Calculated properties

When the reaction O-[C3H9Si]* + Zr(NMe2)4 → O-Zr(NMe2)3* + [C3H9Si]NMe2 (Zr(NMe2)4 = tetrakis(dimethylamido)zirconium) at a full inhibitor layer of (dimethylamino)trimethylsilane (bound by SiMe3(NMe2) + H* → SiC3H9* + C2H7N; 2.8 per nm²) on amorphous SiO2 with 4.1 OH per nm² (1.45 nm² cell) is calculated with r2SCAN+rVV10 (remark: not checked against measurements; one patch of a glass that a learned potential made; the slab has a lower form), the saddle-point energy relative to the isolated reactants is 1.46 eV, the energy barrier with respect to the adsorbed state is 2.20 eV, the reaction energy to the adsorbed products, relative to the separated reactants is 0.14 eV and the reaction energy from the separated reactants to the separated products is -0.57 eV.